First-principles data

Ca2 P1 Sn1 [No. 63] | r²SCAN+rVV10 | Ca 3d projected DOS at the Fermi level (states/eV per Ca atom): 0.078 | Sn 5s projected DOS at the Fermi level (states/eV per Sn atom): 0.043 | Sn 5p projected DOS at the Fermi level (states/eV per Sn atom): 0.48 | P 3p projected DOS at the Fermi level (states/eV per P atom): 0.18
AgCu2Se2 [P-3m1] | r²SCAN+rVV10 | Ag 4d projected DOS at the Fermi level (states/eV per Ag atom): 0.16 | Cu 3d projected DOS at the Fermi level (states/eV per Cu atom): 0.38 | Se 4p projected DOS at the Fermi level (states/eV per Se atom): 0.71
Cu2GaSe3 [Imm2] | DFT-r2SCAN | Cu 3d projected DOS at the Fermi level (states/eV per Cu atom): 0.58 | Ga 4s projected DOS at the Fermi level (states/eV per Ga atom): 0.012 | Ga 4p projected DOS at the Fermi level (states/eV per Ga atom): 0.043 | Se 4p projected DOS at the Fermi level (states/eV per Se atom): 0.54
TiV14Cr [Cmmm] | DFT-r2SCAN | Ti 3d projected DOS at the Fermi level (states/eV per Ti atom): 0.96 | V 3d projected DOS at the Fermi level (states/eV per V atom): 1.23 | Cr 3d projected DOS at the Fermi level (states/eV per Cr atom): 0.76
Co1 P1 Te1 Zr2 [No. 194] | DFT-r2SCAN | Zr 4d projected DOS at the Fermi level (states/eV per Zr atom): 0.54 | Co 3d projected DOS at the Fermi level (states/eV per Co atom): 0.44 | P 3p projected DOS at the Fermi level (states/eV per P atom): 0.050 | Te 5s projected DOS at the Fermi level (states/eV per Te atom): 0.004 | Te 5p projected DOS at the Fermi level (states/eV per Te atom): 0.077
Ba2 Mn1 Te5 Y1 [No. 36] | r²SCAN+rVV10 | Ba 5d projected DOS at the Fermi level (states/eV per Ba atom): 0.055 | Y 4d projected DOS at the Fermi level (states/eV per Y atom): 0.074 | Mn 3d projected DOS at the Fermi level (states/eV per Mn atom): 0.29 | Te 5s projected DOS at the Fermi level (states/eV per Te atom): 0.002 | Te 5p projected DOS at the Fermi level (states/eV per Te atom): 0.47
Al1 Au14 Cr1 [No. 38] | DFT-r2SCAN | Cr 3d projected DOS at the Fermi level (states/eV per Cr atom): 0.43 | Au 5d projected DOS at the Fermi level (states/eV per Au atom): 0.086 | Al 3p projected DOS at the Fermi level (states/eV per Al atom): 0.39
Dy2 Mn12 P7 [No. 174] | DFT-r2SCAN | Dy 5d projected DOS at the Fermi level (states/eV per Dy atom): 0.47 | Mn 3d projected DOS at the Fermi level (states/eV per Mn atom): 0.69 | P 3p projected DOS at the Fermi level (states/eV per P atom): 0.10
ordered In0.5Al0.5 [No. 11] | DFT-r2SCAN | In 5s projected DOS at the Fermi level (states/eV per In atom): 0.10 | In 5p projected DOS at the Fermi level (states/eV per In atom): 0.30 | Al 3p projected DOS at the Fermi level (states/eV per Al atom): 0.23
P1 Rh1 [No. 62] | DFT-r2SCAN | Rh 4d projected DOS at the Fermi level (states/eV per Rh atom): 0.51 | P 3p projected DOS at the Fermi level (states/eV per P atom): 0.21
Sr2Au4Ga3Si [P-4m2] | DFT-r2SCAN | Sr 4d projected DOS at the Fermi level (states/eV per Sr atom): 0.43 | Au 5d projected DOS at the Fermi level (states/eV per Au atom): 0.10 | Ga 4s projected DOS at the Fermi level (states/eV per Ga atom): 0.069 | Ga 4p projected DOS at the Fermi level (states/eV per Ga atom): 0.53 | Si 3p projected DOS at the Fermi level (states/eV per Si atom): 0.32
Li1 N2 Pu1 [No. 141] | DFT-r2SCAN | Pu 6d projected DOS at the Fermi level (states/eV per Pu atom): 0.076 | Pu 5f projected DOS at the Fermi level (states/eV per Pu atom): 0.93 | N 2p projected DOS at the Fermi level (states/eV per N atom): 0.082
V2Ga3 [P4/m] | DFT-r2SCAN | V 3d projected DOS at the Fermi level (states/eV per V atom): 0.91 | Ga 4s projected DOS at the Fermi level (states/eV per Ga atom): 0.013 | Ga 4p projected DOS at the Fermi level (states/eV per Ga atom): 0.11
MgIr2Ge [P4/mmm] | DFT-r2SCAN | Ir 5d projected DOS at the Fermi level (states/eV per Ir atom): 0.45 | Ge 4s projected DOS at the Fermi level (states/eV per Ge atom): 0.075 | Ge 4p projected DOS at the Fermi level (states/eV per Ge atom): 0.11
Al1 Co1 Hf1 [No. 189] | DFT-r2SCAN | Hf 5d projected DOS at the Fermi level (states/eV per Hf atom): 0.59 | Co 3d projected DOS at the Fermi level (states/eV per Co atom): 0.57 | Al 3p projected DOS at the Fermi level (states/eV per Al atom): 0.40
Fe1 Ni1 Si1 [No. 62] | DFT-r2SCAN | Fe 3d projected DOS at the Fermi level (states/eV per Fe atom): 0.49 | Ni 3d projected DOS at the Fermi level (states/eV per Ni atom): 0.29 | Si 3p projected DOS at the Fermi level (states/eV per Si atom): 0.13
Br6 Cs2 Ni1 Rb1 [No. 164] | r²SCAN+U+rVV10 | Ni 3d projected DOS at the Fermi level (states/eV per Ni atom): 0.19 | Br 4p projected DOS at the Fermi level (states/eV per Br atom): 0.34
Mg2 Rh5 Si2 Zn1 [No. 127] | DFT-r2SCAN | Rh 4d projected DOS at the Fermi level (states/eV per Rh atom): 0.35 | Zn 3d projected DOS at the Fermi level (states/eV per Zn atom): 0.008 | Si 3p projected DOS at the Fermi level (states/eV per Si atom): 0.21
ordered Ba1.5Sr3.5Ga2 [No. 12] | DFT-r2SCAN | Ba 5d projected DOS at the Fermi level (states/eV per Ba atom): 0.54 | Sr 4d projected DOS at the Fermi level (states/eV per Sr atom): 0.44 | Ga 4s projected DOS at the Fermi level (states/eV per Ga atom): 0.010 | Ga 4p projected DOS at the Fermi level (states/eV per Ga atom): 1.08
B1 LaP | r²SCAN+rVV10 | La 5d projected DOS at the Fermi level (states/eV per La atom): 0.009 | La 4f projected DOS at the Fermi level (states/eV per La atom): 0.004 | P 3p projected DOS at the Fermi level (states/eV per P atom): 0.018
Nb1 O4 Rh1 [No. 65] | DFT-r2SCAN | Rh 4d projected DOS at the Fermi level (states/eV per Rh atom): 0.35 | Nb 4d projected DOS at the Fermi level (states/eV per Nb atom): 0.17 | O 2p projected DOS at the Fermi level (states/eV per O atom): 0.061
Ca3MnP3 [Imm2] | DFT-r2SCAN | Ca 3d projected DOS at the Fermi level (states/eV per Ca atom): 0.11 | Mn 3d projected DOS at the Fermi level (states/eV per Mn atom): 0.30 | P 3p projected DOS at the Fermi level (states/eV per P atom): 0.34
Th3AgC [Cmcm] | DFT-r2SCAN | Th 6d projected DOS at the Fermi level (states/eV per Th atom): 0.79 | Th 5f projected DOS at the Fermi level (states/eV per Th atom): 0.23 | Ag 4d projected DOS at the Fermi level (states/eV per Ag atom): 0.054 | C 2p projected DOS at the Fermi level (states/eV per C atom): 0.18
Ge2 In6 Ir1 [No. 189] | DFT-r2SCAN | Ir 5d projected DOS at the Fermi level (states/eV per Ir atom): 0.31 | In 5s projected DOS at the Fermi level (states/eV per In atom): 0.10 | In 5p projected DOS at the Fermi level (states/eV per In atom): 0.15 | Ge 4s projected DOS at the Fermi level (states/eV per Ge atom): 0.041 | Ge 4p projected DOS at the Fermi level (states/eV per Ge atom): 0.30
Ge4 Ni15 Ti1 [No. 123] | DFT-r2SCAN | Ti 3d projected DOS at the Fermi level (states/eV per Ti atom): 0.13 | Ni 3d projected DOS at the Fermi level (states/eV per Ni atom): 0.61 | Ge 4s projected DOS at the Fermi level (states/eV per Ge atom): 0.016 | Ge 4p projected DOS at the Fermi level (states/eV per Ge atom): 0.091
YThPt6 [P4/mmm] | DFT-r2SCAN | Y 4d projected DOS at the Fermi level (states/eV per Y atom): 0.15 | Th 6d projected DOS at the Fermi level (states/eV per Th atom): 0.15 | Th 5f projected DOS at the Fermi level (states/eV per Th atom): 0.046 | Pt 5d projected DOS at the Fermi level (states/eV per Pt atom): 0.36
Se1 Y1 [No. 194] | DFT-r2SCAN | Y 4d projected DOS at the Fermi level (states/eV per Y atom): 0.51 | Se 4p projected DOS at the Fermi level (states/eV per Se atom): 0.034
Ca2BiAs [P4/mmm] | r²SCAN+rVV10 | Ca 3d projected DOS at the Fermi level (states/eV per Ca atom): 0.17 | Bi 6s projected DOS at the Fermi level (states/eV per Bi atom): 0.023 | Bi 6p projected DOS at the Fermi level (states/eV per Bi atom): 0.39 | As 4s projected DOS at the Fermi level (states/eV per As atom): 0.012 | As 4p projected DOS at the Fermi level (states/eV per As atom): 0.78
Rb2K2Hg2O [C2/m] | DFT-r2SCAN | Hg 5d projected DOS at the Fermi level (states/eV per Hg atom): 0.002 | O 2p projected DOS at the Fermi level (states/eV per O atom): 0.060
Pd2Pt9Cu [P4/mmm] | DFT-r2SCAN | Pd 4d projected DOS at the Fermi level (states/eV per Pd atom): 1.74 | Pt 5d projected DOS at the Fermi level (states/eV per Pt atom): 1.36 | Cu 3d projected DOS at the Fermi level (states/eV per Cu atom): 0.40
W4B3 [C2/m] | DFT-r2SCAN | W 5d projected DOS at the Fermi level (states/eV per W atom): 0.68 | B 2p projected DOS at the Fermi level (states/eV per B atom): 0.10
Mn5 Mo1 V4 [No. 123] | DFT-r2SCAN | V 3d projected DOS at the Fermi level (states/eV per V atom): 0.61 | Mo 4d projected DOS at the Fermi level (states/eV per Mo atom): 1.20 | Mn 3d projected DOS at the Fermi level (states/eV per Mn atom): 0.43